First-principles data

## HfSSe, neutral Hf vacancy (next to 4 S and 2 Se) in a sheet, 36-atom cell
AM05 results
remark: doubtful: the moment doesn't fit the electron count, so bands are partly filled on this k-mesh
calculated maximum bandgap in the neighbourhood of the Fermi energy: 0.924 eV
calculated ε(lowest unoccupied) − ε(highest occupied): 0.000 eV

## BaSb$_2$O$_6$ (barium antimonate) (#162)
PBE results
calculated band gap: 2.89 eV